Q: What does ωB97M(2) with measured sublimation enthalpies give for the reaction RuCp2(g) + 1/3 (CH3)3CNH2(g) → Ru(s) + 2 CpH(g) + 1/3 CH3CCH(g) + 1/3 HCN(g) (remark: the same calculation in ωB97M-V missed its lab check)?
A: The reaction enthalpy at 298 K is 2.44 eV.

Task: estimate the CCSD(T) with measured sublimation enthalpies result for the reaction Mo((CH3)3CN)2Cl2(g) + CH3CH(CH3)OH(g) → Mo(s) + 2 CH3C(CH2)CH3(g) + CH3C(CH3)O(g) + H2(g) + N2(g) + 2 HCl(g).
Answer: reaction enthalpy at 298 K 2.07 eV